r²SCAN+D4 run on CsAuZnTeSe (space group C2/m) finished: average volume per atom = 32 Å³ per atom
WC run on GaHf2C (space group P63/mmc) finished: calculated E_gap = 0.0 eV
HSE06 hybrid DFT run on ordered PbGeP0.5As1.5 (space group C2), with the lattice vectors of Cd2Ge2PAs3 finished: calculated E_gap = 0.0 eV
r²SCAN+rVV10 run on Ni2YB2 (space group C2/c) finished: average DOS within approximately ±0.2 eV of the Fermi level = 0.433 states/eV per atom
r2SCAN meta-GGA run on In4CdP4S (space group R3m) (remark: without LO-TO splitting) finished: highest-frequency Γ mode without LO–TO splitting = 331 cm⁻¹
HISS run on Pd3Au (space group I4/mmm), at 8 GPa (remark: doubtful: it relaxed to a cell whose proportions differ from the given one's by over 8%) finished: average DOS within approximately ±0.2 eV of the Fermi level = 0.649 states/eV per atom, average v_F = 5.385 10⁵ m/s
rVV10+SOC run on VHfSe2Te2 (space group P-6m2), with the lattice vectors of HfMoSe2Te2 finished: average DOS within approximately ±0.2 eV of the Fermi level = 0.613 states/eV per atom, largest local spin magnetic moment μ_spin = 1.177 Bohr magnetons, largest orbital moment magnitude on any atom = 0.009 Bohr magnetons
DFT (PBEsol) run on Pb3As4 (space group P-43m) finished: average volume per atom = 29 Å³ per atom
N12 run on Hf2GeS4Se2 (space group Cm) finished: directionally averaged hole effective mass (harmonic mean) = 0.378 m₀
PET-OMat-S (machine-learned potential) run on BeS2 (space group Pa-3) finished: average volume per atom = 14 Å³ per atom
PET-OMat-S (machine-learned potential) run on Ga6AuLa (space group P4/mmm), -2% biaxial strain parallel to (100) finished: E_strained − E_unstrained = 4.776 meV atom⁻¹, ⟨σ_∥⟩ (tension positive) = -2.026 GPa
MACE-MPA-0 (machine-learned potential) run on ordered Sc0.5Ga0.5N (space group R-3m), +2.4% uniaxial deformation along [11-20] finished: average volume per atom = 11 Å³ per atom
DSH run on gallia (Ga2O3) (space group Pbcn), +1% biaxial strain parallel to (010) finished: calculated E_gap = 5.3 eV; vs measured: unstrained Ga2O3 (monoclinic, C2/m): band gap = 4.9 eV
WC run on CrMn2Ni (space group Fm-3m) (remark: doubtful) finished: average DOS within approximately ±0.2 eV of the Fermi level = 1.084 states/eV per atom, average v_F = 2.757 10⁵ m/s, spin polarization near the Fermi level = -17.65 %, largest local spin magnetic moment μ_spin = 3.364 Bohr magnetons
DFT (PBEsol) run on ordered GeS0.5Se0.25Te0.25 (space group R3m) (remark: doubtful: the cell's symmetry or starting geometry may have kept it from a lower structure) finished: formation enthalpy = -0.2 eV atom⁻¹
r²SCAN+rVV10 run on CsK2Ag3C6 (space group C2/m) (remark: doubtful) finished: effective mass of electrons = 0.73 m₀
DFT (PBEsol) run on Rh2AuAl (space group P4/mmm) (remark: without LO-TO splitting) finished: highest-frequency Γ mode without LO–TO splitting = 253 cm⁻¹
DFT (PBEsol) run on AgBaGe3 (space group I4mm) finished: average DOS within approximately ±0.2 eV of the Fermi level = 0.239 states/eV per atom
WC run on BiCaSrBr (space group R3m) finished: calculated E_g^dir = 0.552 eV
rVV10 run on HfSSe (space group P3m1), -1.6% biaxial strain in the (0001) plane finished: average volume per atom = 24 Å³ per atom
r2SCAN meta-GGA run on LiEu4Ba (space group P4/mmm) finished: average DOS within approximately ±0.2 eV of the Fermi level = 1.325 states/eV per atom, spin polarization near the Fermi level = 50.56 %, G_VRH = 7.62 GPa, isotropic Young's modulus in the Voigt–Reuss–Hill (VRH) scheme = 18.99 GPa, second-order elastic constant C11 = 23.81 GPa, second-order elastic constant C12 = 2.31 GPa
MACE-MPA-0 (machine-learned potential) run on scandium dioxide (ScO2) (space group P-1), +2% uniaxial deformation along [001] finished: min. optical phonon freq. at Γ (imag. as negative) = 78.92 cm⁻¹
PBEsol+DMFT run on NiS2 (space group P-3m1) finished: largest paramagnetic-state d-shell local moment at long times = 0.076 Bohr magnetons, highest instantaneous on-site magnetic moment of the d electrons = 1.112 Bohr magnetons, quasiparticle mass renormalisation = 1.129
DFT (PBEsol) run on NiNb2 (space group I4/mcm) (remark: without LO-TO splitting) finished: highest-frequency Γ mode without LO–TO splitting = 318 cm⁻¹